Simulation summary

| crystal | symmetry | method | result |
|---|---|---|---|
| KNaGe2Cl6 | C2/c | r²SCAN+rVV10 | principal component of the electric field gradient at the potassium site -0.48 ×10²¹ V/m²; ηQ(K) 0.08; modulus of the potassium nuclear quadrupole coupling e²Qq/h 0.700 MHz; highest-frequency K NQR line 0.350 MHz; principal component of the electric field gradient at the sodium site 0.67 ×10²¹ V/m²; ηQ(Na) 0.86 |
| Ho5Rh3 | P63/mcm, hexagonal | DFT-r2SCAN | imaginary dielectric function ε2 (interband only) at 0.5 eV 61; imaginary dielectric function ε2 (interband only) at 0.75 eV 43; imaginary dielectric function ε2 (interband only) at 1 eV 50; imaginary dielectric function ε2 (interband only) at 1.25 eV 34; imaginary dielectric function ε2 (interband only) at 1.5 eV 27; imaginary dielectric function ε2 (interband only) at 2 eV 19 |
| Y3SbAs2 | Immm, orthorhombic | r²SCAN+rVV10 | real part of the dielectric function at 633 nm 8.6; imaginary permittivity ε″ at 633 nm 10 |
| Sc2Mg3In | Fmmm | DFT-r2SCAN | mean net atomic charge of Sc from Bader analysis 0.98 e; mean net atomic charge of In from Bader analysis -2.61 e |
| Sr5PbTe6 | C2/m, monoclinic | r²SCAN shifted to the HSE06 gap + SOC | refractive index in the long-wavelength limit 2.56; optical permittivity ε_opt 6.53; index of refraction n for 589 nm light 2.85; birefringence in the long-wavelength limit 0.002; optical birefringence at 589 nm 0.007; photon energy hν at the 1 per micron onset of direct absorption 2.70 eV |
| SrAg2CuCl6 | P1, triclinic | DFT-HSE06 | maximum absolute site-projected moment within Cu spheres 0.68 μ_B |
| Rb2ZnCoF6 | Fm-3m | r²SCAN+U | modulus of the zinc nuclear quadrupole coupling e²Qq/h 0.198 MHz; highest-frequency Zn NQR line 0.059 MHz; principal component of the electric field gradient at the cobalt site 9.04 ×10²¹ V/m²; ηQ(Co) 0.00; modulus of the cobalt nuclear quadrupole coupling e²Qq/h 91.9 MHz; highest-frequency Co NQR line 19.7 MHz |
| KAu3Si2 | C2/m | DFT-r2SCAN | DOS at the Fermi level (SOC included) 0.09 per eV per atom |
| Fe2P-type BaCl2 | - | r²SCAN+rVV10 shifted to the HSE06 gap | photon energy hν at the 1 per micron onset of direct absorption 6.63 eV; calculated onset–gap separation (E_onset − E_gap) 0.79 eV; photon energy hν at the 10 per micron onset of direct absorption 7.34 eV; direct absorption coefficient at 589 nm 0.00 per μm; limiting efficiency of a 0.5-micrometre-thick solar cell based on the direct absorption spectrum 0.0 % |
| YAlGe | Cmcm | DFT-r2SCAN | DOS at EF 0.26 per eV per atom |
| SrRh4Si4 | P42/nmc | DFT-r2SCAN | 4d-projected electron count per Rh site in the occupied bands 8.5; mean energy of the filled rhodium 4d states measured from the Fermi level -3.37 eV; 3p-projected electron count per Si site in the occupied bands 2.8; mean energy of the filled silicon 3p states measured from the Fermi level -4.34 eV |
| ordered Ba2AsBr0.5Cl0.5 | P2/m, monoclinic | r²SCAN+rVV10 | 4p-projected electron count per Br site in the occupied bands 5.8; centre of gravity of the occupied Br 4p states with respect to the top of the valence band -4.32 eV; 3p-projected electron count per Cl site in the occupied bands 5.8; centre of gravity of the occupied Cl 3p states with respect to the top of the valence band -4.56 eV |